A substitutional silicon dopant (Si(C)) in cubic diamond (carbon) (atoms exchanged with reservoirs of the pure elements) was studied in HSE (remark: not checked against measurements), where its formation energy ΔEf with the Fermi level at the center of the bandgap equals 4.14 eV, its lowest-formation-energy charge state at midgap equals 0.00 e and its E_f(q = 0, EF = E_VBM) equals 4.14 eV.

An O atom (bonded to 3 Ga; 3.69 Å from the defect) (the higher in coupling of 2 such) at interstitial H (charge -1; as H on metal; nearest metals Ga at 1.5 Å, Ga at 2.9 Å, Ga at 2.9 Å, Ga at 3.0 Å and Ga at 3.3 Å) in amorphous Ga2O3 was studied in LAK on r2SCAN geometries (remark: such values missed their lab check; a learned potential made the glass; usually not the lowest form at this charge), where its ¹⁷O quadrupole coupling C_Q (eQV_zz/h) equals 5.66 MHz.